Calculated properties

r2SCAN+rVV10 gives tetragonal (P42/nmc) Hf0.5Zr0.5O2 with La on 6.25% of the cation sites, compensating vacancies on 1.56% of the O sites and uncompensated vacancies on 1.56% of the O sites (stress-free, one quasi-random Hf15Zr15La2O62 cell) (remark: this method missed its lab check; the tetragonal cell is distorted, and is tetragonal only on average; the cell is held, and may deform if free; linear only in small fields; functionals disagree widely) a direction-averaged clamped-strain static permittivity of 129.8, a minimum principal value of the static relative permittivity tensor at fixed strain of 21.8, an intermediate principal component of the static permittivity tensor (clamped) of 58.0 and a largest eigenvalue of the static dielectric tensor at fixed strain of 309.8.
r2SCAN gives polar orthorhombic (Pca21) HfO2 with Ca on 6.25% of the cation sites and compensating vacancies on 3.12% of the O sites ((001) film at -2% biaxial strain, one quasi-random Hf30Ca2O62 cell) (remark: not checked against measurements) a direction-averaged clamped-strain static permittivity of 19.9, an ε_⊥ (static, normal to the film plane, fixed strain) of 21.8, a tr(ε_∞)/3 of 4.60, a low-frequency dielectric constant along [100], the long axis, at constant strain of 17.9, a b-axis static k value at fixed strain of 20.1 and a polar-axis (c) static dielectric constant, strain-clamped of 21.8.
PBEsol gives polar orthorhombic Hf₀.₅Zr₀.₅O₂ (space group 29) with a cation-site Te fraction of 6.25% (stress-free, one quasi-random Hf15Zr15Te2O64 cell) a direction-averaged clamped-strain static permittivity of 25.5, a low-frequency dielectric constant along [100], the long axis, at constant strain of 23.4, a b-axis static k value at fixed strain of 28.1 and a polar-axis (c) static dielectric constant, strain-clamped of 25.1.
r2SCAN+rVV10 predicts that tetragonal (P42/nmc) HfO₂ co-doped with 6.25 at.% Ba and 6.25 at.% Mo (cation basis) (stress-free, one quasi-random Hf28Ba2Mo2O64 cell) (remark: this method missed its lab check; the tetragonal cell is distorted, and is tetragonal only on average) has a direction-averaged clamped-strain static permittivity of 33.7, a minimum principal value of the static relative permittivity tensor at fixed strain of 23.1, an intermediate principal component of the static permittivity tensor (clamped) of 35.5 and a largest eigenvalue of the static dielectric tensor at fixed strain of 42.6.
r2SCAN+rVV10 predicts that polar orthorhombic Hf₀.₅Zr₀.₅O₂ (space group 29) with cation-site Mg at 3.12% and compensating O vacancies on 1.56% of the O sublattice ((001) film at -1% biaxial strain, one quasi-random Zr16Hf15MgO63 cell) (remark: not checked against measurements) has a direction-averaged clamped-strain static permittivity of 22.1, an ε_⊥ (static, normal to the film plane, fixed strain) of 24.2, a tr(ε_∞)/3 of 4.83, a low-frequency dielectric constant along [100], the long axis, at constant strain of 19.2, a b-axis static k value at fixed strain of 23.0 and a polar-axis (c) static dielectric constant, strain-clamped of 24.2.
HSE06 gives tetragonal (P42/nmc) HfO2 with Y on 12.5% of the cation sites, Ce on 6.25% of the cation sites and compensating vacancies on 3.12% of the O sites (stress-free, one quasi-random Hf26Y4Ce2O62 cell) (remark: the same calculation in r2SCAN+rVV10 missed its lab check; the tetragonal cell is distorted, and is tetragonal only on average; linear only in small fields; functionals disagree widely) a direction-averaged clamped-strain static permittivity of 25.3, a minimum principal value of the static relative permittivity tensor at fixed strain of 21.6, an intermediate principal component of the static permittivity tensor (clamped) of 26.2 and a largest eigenvalue of the static dielectric tensor at fixed strain of 28.1.
HSE06 gives Hf₀.₅Zr₀.₅O₂:Ga,Nb (12.5 and 12.5 cat%, respectively) in the monoclinic P21/c phase (stress-free, one quasi-random Hf12Zr12Ga4Nb4O64 cell) a direction-averaged clamped-strain static permittivity of 20.1, a minimum principal value of the static relative permittivity tensor at fixed strain of 16.8, an intermediate principal component of the static permittivity tensor (clamped) of 20.8 and a largest eigenvalue of the static dielectric tensor at fixed strain of 22.8.
r2SCAN gives tetragonal (P42/nmc) ZrO2 with Nb on 12.5% of the cation sites and compensating vacancies on 3.12% of the cation sites (stress-free, one quasi-random Zr27Nb4O64 cell) (remark: the same calculation in r2SCAN+rVV10 missed its lab check; the tetragonal cell is distorted, and is tetragonal only on average) a direction-averaged clamped-strain static permittivity of 49.4, a minimum principal value of the static relative permittivity tensor at fixed strain of 20.7, an intermediate principal component of the static permittivity tensor (clamped) of 61.5 and a largest eigenvalue of the static dielectric tensor at fixed strain of 65.9.
r2SCAN predicts that Al-substituted m-phase HfO₂ (P21/c) with an Al cation fraction of 6.25% and a compensating O-vacancy fraction of 1.56% (clamped to the polar phase's (111) plane at 0% biaxial strain, in its own lowest orientation, one quasi-random Hf30Al2O63 cell) (remark: not checked against measurements; the monoclinic phase is strongly distorted) has a direction-averaged clamped-strain static permittivity of 25.3, a strain-clamped static permittivity along the film normal, long axis at ~55° and twofold axis at ~55° to the normal, normal within its acute angle of 21.1, a tr(ε_∞)/3 of 4.44, a minimum principal value of the static relative permittivity tensor at fixed strain of 15.8, an intermediate principal component of the static permittivity tensor (clamped) of 23.7 and a largest eigenvalue of the static dielectric tensor at fixed strain of 36.5.
r2SCAN+rVV10 predicts that polar orthorhombic Hf₀.₅Zr₀.₅O₂ (space group 29) with a cation-site Ge fraction of 6.25% ((001) film at -3% biaxial strain, one quasi-random Hf15Zr15Ge2O64 cell) (remark: not checked against measurements) has a direction-averaged clamped-strain static permittivity of 20.7, an ε_⊥ (static, normal to the film plane, fixed strain) of 22.8, a tr(ε_∞)/3 of 4.90, a low-frequency dielectric constant along [100], the long axis, at constant strain of 18.4, a b-axis static k value at fixed strain of 20.9 and a polar-axis (c) static dielectric constant, strain-clamped of 22.8.
r2SCAN gives polar orthorhombic ZrO₂ (space group 29) with cation-site Y at 12.5% and compensating O vacancies on 3.12% of the O sublattice ((001) film at +2% biaxial strain, one quasi-random Zr28Y4O62 cell) (remark: not checked against measurements; a more distorted form of the stress-free polar phase is lower) a direction-averaged clamped-strain static permittivity of 28.1, an ε_⊥ (static, normal to the film plane, fixed strain) of 31.6, a tr(ε_∞)/3 of 4.81, a low-frequency dielectric constant along [100], the long axis, at constant strain of 22.8, a b-axis static k value at fixed strain of 30.0 and a polar-axis (c) static dielectric constant, strain-clamped of 31.6.
r2SCAN+rVV10 gives cation-codoped polar orthorhombic Hf₀.₅Zr₀.₅O₂ containing Ga (3.12% of cation sites) and Ta (3.12% of cation sites) (stress-free, one quasi-random Hf15Zr15GaTaO64 cell) a direction-averaged clamped-strain static permittivity of 23.4, a low-frequency dielectric constant along [100], the long axis, at constant strain of 20.2, a b-axis static k value at fixed strain of 25.4 and a polar-axis (c) static dielectric constant, strain-clamped of 24.6.